Calculated properties

[DFT (r2SCAN)] 4H-SiC, diffusion of silicon-site arsenic via silicon vacancies, doubly negative, unpaired electrons: 1: migration barrier (within the (0 0 1) plane) = 2.93 eV, top of the highest hop in which the guest moves = 2.38 eV, upper bound on the migration barrier (in all three dimensions) = 3.75 eV
[DFT (r2SCAN)] monoclinic HfO2, Mn(i) diffusion, triply positive, unpaired electrons: 4: migration barrier (within the (1 0 0) plane) = 2.93 eV, upper bound on the migration barrier (in all three dimensions) = 3.03 eV
[hybrid DFT (HSE06)] θ-Al2O3, N(i) diffusion, triply negative: migration barrier (along [0 1 0]) = 1.53 eV
[CCSD(T) embedded in RPA+] zinc-blende BN, Zn(i) diffusion, doubly positive (remark: this method missed its lab check): migration barrier (in all three dimensions) = 1.58 eV